First-principles data

Within r²SCAN+rVV10, trigonal LiNaTe2Zn (P3m1) is found to have a density of 4.53 g/cm³, an energy above competing phases of 17 meV/atom and a cohesive energy of 2.79 eV/atom.